Calculated properties

crystal & symmetry & system & functional & result \\
\hline
TiTaNb4N6 & P3m1 & +2.25% shear strain between [0001] and [1-100] & PET-OMat-S (machine-learned potential) & strain energy per atom 3.055 meV/atom; shear stress 4.069 GPa \\
scandium aluminate (ScAlO$_{3}$) & No. 12 & on the lattice of GaAlO3 & GGA-PBE & mean NN distance 1.888 Å; mean distance between the scandium site and the 4 closest atoms 1.949 Å \\